Calculated properties

Calculations on the reaction SiMe3(NMe2) → SiMe3* + NMe2* (opening one of the surface's Si-O bonds; SiMe3(NMe2) = (dimethylamino)trimethylsilane) on amorphous SiO2 with 4.1 Si-CH3 per nm² (1.45 nm² cell, gas at 10 Pa) with transition-state theory on r²SCAN+rVV10 (remark: this method missed its lab check on sticking probabilities; a higher saddle may lie on the way; an unconfirmed saddle; may include the release of crowding strain; one patch of a glass that a learned potential made; the slab may have a lower form; with estimated vibrations) yield an activation energy for reaction out of the adsorbed state from the Arrhenius equation at 250 °C of 1.58 eV, a log10 of the pre-exponential factor for the reaction from the adsorbed state in s⁻¹ at 250 °C of 10.9, a log10(k/s⁻¹) from the adsorbed state at 250 °C of -4.3, a log10(k_−1/s⁻¹) for the reverse step at 250 °C of 12.2 and a log10 of the forward turnover frequency in s⁻¹ at 250 °C, neglecting the reverse reaction of -12.4.